Calculated properties

GGA-PBEsol predicts that Mn<sub>2</sub>Rh<sub>4</sub>NiPd (Cmmm, no. 65) has a near-Fermi-level density of states (DOS, window half-width ≈ 0.2 eV) of 1.176 states/eV per atom, a degree of spin polarisation around E<sub>F</sub> of 36.04 % and a highest spin moment of any atom of 3.004 Bohr magnetons.

GGA-PBEsol gives YbPt<sub>5</sub> (Cm, no. 8) (-2% biaxial strain parallel to (001)) (remark: doubtful: the average over energy may be far from the value at the Fermi level itself, and can even change the other way) a near-Fermi-level density of states (DOS, window half-width ≈ 0.2 eV) of 2.934 states/eV per atom.

LDA (VWN) predicts that Cu<sub>5</sub>AgNi<sub>2</sub> (I4/mmm, no. 139) has a near-Fermi-level density of states (DOS, window half-width ≈ 0.2 eV) of 0.578 states/eV per atom.

DFT-LDA predicts that WZnO<sub>2</sub> (R-3m, no. 166) has a near-Fermi-level density of states (DOS, window half-width ≈ 0.2 eV) of 0.425 states/eV per atom and an average Fermi velocity of 5.816 10⁵ m/s.

HSE12 gives Rh2Ga2Sn (P-3m1) a near-Fermi-level density of states (DOS, window half-width ≈ 0.2 eV) of 0.308 states/eV per atom.

r²SCAN gives YIn<sub>2</sub>AlSb<sub>4</sub> (I4/mmm, no. 139) a near-Fermi-level density of states (DOS, window half-width ≈ 0.2 eV) of 0.492 states/eV per atom.

OFR2 gives HfZrTaSe<sub>6</sub> (P3m1, no. 156) (+0.5% biaxial strain parallel to (0001)) a near-Fermi-level density of states (DOS, window half-width ≈ 0.2 eV) of 0.323 states/eV per atom.

HSE predicts that Ge3Si4C3 (Cm) has a near-Fermi-level density of states (DOS, window half-width ≈ 0.2 eV) of 0.074 states/eV per atom.

HSE predicts that MgCdSTe (Amm2, no. 38) has a near-Fermi-level density of states (DOS, window half-width ≈ 0.2 eV) of 0.067 states/eV per atom.

HISS gives Ba<sub>2</sub>ScBiN<sub>6</sub> (P4/mmm, no. 123) (under uniaxial strain of +2.4% in the [110] direction, other dimensions fixed) a near-Fermi-level density of states (DOS, window half-width ≈ 0.2 eV) of 0.566 states/eV per atom, a strain energy of 1.581 meV/atom and a σ (uniaxial, tension positive) of 1.697 GPa.

TM predicts that PbGeTe<sub>6</sub> (P4/mmm, no. 123) has a near-Fermi-level density of states (DOS, window half-width ≈ 0.2 eV) of 0.397 states/eV per atom.

optB88-vdW gives HfAl<sub>8</sub> (I4/mmm, no. 139) a near-Fermi-level density of states (DOS, window half-width ≈ 0.2 eV) of 0.454 states/eV per atom.

HSE gives Y<sub>3</sub>As<sub>2</sub> (R-3m, no. 166) a near-Fermi-level density of states (DOS, window half-width ≈ 0.2 eV) of 0.610 states/eV per atom.

HSE predicts that Pd<sub>2</sub>NiSi<sub>4</sub> (C2/m, no. 12) (uniaxial [100] strain of -0.8%) has a near-Fermi-level density of states (DOS, window half-width ≈ 0.2 eV) of 0.265 states/eV per atom, a strain energy of 0.340 meV/atom and a σ (uniaxial, tension positive) of -0.770 GPa.

TM gives PtNO<sub>2</sub>F<sub>6</sub> (Cmmm, no. 65) a near-Fermi-level density of states (DOS, window half-width ≈ 0.2 eV) of 0.611 states/eV per atom, a degree of spin polarisation around E<sub>F</sub> of -83.90 % and a highest spin moment of any atom of 0.467 Bohr magnetons.

DFT-LDA gives beta1-Cu3Al (Fm-3m) (+1% uniaxial strain along [111]) a near-Fermi-level density of states (DOS, window half-width ≈ 0.2 eV) of 0.259 states/eV per atom, an average Fermi velocity of 11.97 10⁵ m/s, a strain energy of 0.968 meV/atom and a σ (uniaxial, tension positive) of 2.870 GPa.